RbIn3S4 [I422, tetragonal] / DFT-HSE06 / calculated direct band gap 2.84 eV
KScP2O6 [P-31c, trigonal] / DFT-r2SCAN / net spin moment 0.00 μ_B/atom
CsTmMo2O8 [Pccm] / DFT-r2SCAN (remark: 4f levels left out) / calculated energy band gap 3.90 eV
LiYS2 [P212121] / DFT-r2SCAN / enthalpy of formation -2.11 eV/atom